Task: estimate the r2SCAN meta-GGA result for a neutral S vacancy (site 1 of 3) in Mg2Cd3S3Te2 (Cm) (30-atom cell).
Answer: mean radial shift ⟨Δr⟩ of the defect's first neighbours (negative if inward) -0.070 Å and largest displacement of a host atom 0.428 Å

Q: What does r2SCAN meta-GGA give for a neutral C vacancy defect (VC) (site 1 of 3) in Zr7C3N4 (Cm) (42-atom supercell)?
A: The mean radial shift ⟨Δr⟩ of the defect's first neighbours (negative if inward) is 0.105 Å and the largest displacement of a host atom is 0.118 Å.

Task: estimate the r2SCAN meta-GGA result for a neutral Sb vacancy defect (VSb) in PdSrSb (I41md) (30-atom supercell).
Answer: mean radial shift ⟨Δr⟩ of the defect's first neighbours (negative if inward) 0.155 Å and largest displacement of a host atom 0.221 Å

Task: estimate the r2SCAN meta-GGA result for a neutral Si vacancy defect (VSi) (site 6 of 7) in ordered Sn0.1Ge0.2Si0.7 (P1) (30-atom supercell).
Answer: mean radial shift ⟨Δr⟩ of the defect's first neighbours (negative if inward) -0.586 Å and largest displacement of a host atom 2.146 Å

Q: What does r2SCAN meta-GGA give for a neutral Hf vacancy defect (VHf) in ZnMoZrHf (F-43m) (32-atom supercell)?
A: The mean radial shift ⟨Δr⟩ of the defect's first neighbours (negative if inward) is -0.040 Å and the largest displacement of a host atom is 0.053 Å.

Q: What does r2SCAN meta-GGA give for a neutral Ag vacancy defect (VAg) (8-fold site) in In4Ag3Ba (P4/mmm) (32-atom supercell)?
A: The mean radial shift ⟨Δr⟩ of the defect's first neighbours (negative if inward) is -0.160 Å and the largest displacement of a host atom is 0.161 Å.

Task: estimate the r2SCAN meta-GGA result for a neutral Se-on-Na antisite (SeNa) in AlNaSe2 (C2/m) (48-atom supercell).
Answer: mean radial shift ⟨Δr⟩ of the defect's first neighbours (negative if inward) -0.052 Å and largest displacement of a host atom 0.736 Å

Q: What does DFT (PBEsol) give for a neutral Co vacancy (site 2 of 2) in CrFeCo2 (I-4m2) (32-atom cell) (remark: doubtful)?
A: The mean radial shift ⟨Δr⟩ of the defect's first neighbours (negative if inward) is -0.031 Å and the largest displacement of a host atom is 0.057 Å.